Simulation summary

HSE06+D3 gives a 2D slab of SnPtS2Se2 (Cm) (2 ML) a mean distance to the nearest neighbour of 2.456 Å, a height between the outermost atoms of 8.816 Å and a mean spacing of the layers of 5.932 Å.

DFT-HSE06 predicts that a neutral O interstitial defect in Hg10SSeTe8 (P1) (40-atom simulation cell) has a calculated widest gap near the Fermi level of 0.226 eV and a calculated gap between filled and empty levels of 0.226 eV.

DD-RSH-CAM gives substitutional P on the O site (site 3 of 7) in La2Zr2GeO9 (C2/m) (on 1 of 18 sublattice sites) a calculated widest gap near the Fermi level of 2.393 eV, a calculated gap between filled and empty levels of 2.393 eV, a net spin moment of the cell of 1 μB and a largest spin moment on one atom of 0.420 μB.

DFT-PBEsol gives the (110) surface of HoAsO4 (I41/amd) (7.5 Å film) a largest spin moment on one atom of 3.879 μB.

MGGAC predicts that the Pd-Au-In compound Pd5AuIn2 (I4/mmm) (remark: doubtful) has a density of states within about 0.4 eV of the Fermi level of 0.415 states/eV per atom.

MACE-MPA-0 (machine-learned potential) gives CaYAgS3 (calcium yttrium silver sulfide) (P21/m) (remark: doubtful: the cell is unstable against strain in DFT) a shear modulus (Hill average) of 24.35 GPa, a Young's modulus (Hill average) of 63.48 GPa, a Poisson's ratio (Hill average) of 0.303, a longitudinal speed of sound in a polycrystal of 4.603 km/s, a transverse speed of sound in a polycrystal of 2.446 km/s and an elastic Debye temperature of 287.6 K.

HISS gives Sc8RuPtPd4Zn2 (C2/m) (remark: doubtful: it includes the strain energy of another functional's geometry) an energy of mixing from Sc4RuPd2Zn and Sc4PtPd2Zn in the R-3m structure of -5.730 meV/atom.

DFT-HSE06 predicts that a neutral O vacancy (site 2 of 4) in Sr3Zr2RuO9 (P4/mmm) (30-atom cell) has a net spin moment of the cell of 2 μB and a largest spin moment on one atom of 0.690 μB.

DFT-r2SCAN gives the (010) surface of Hf2TiMoN2 (Amm2) (7.5 Å film) a surface energy of 2.67 J/m2.

DFT-PBEsol gives neutral Al on the Co site in Co-Al compound CoAl3 (P42/mnm) (32-atom simulation cell) a density of states within about 0.4 eV of the Fermi level of 0.369 states/eV per atom.

HSEsol predicts that a (010)-oriented slab of Ca2MnO4 (calcium manganese oxide) (≈14-Å-thick layer with the outermost Ca substituted by Pb, indices in the ordered crystal's lattice basis) has an ionization potential of 5.82 eV.

PBEsol+DMFT predicts that Mg2Co2Si (P4/mbm) has a calculated band gap of 0.00 eV.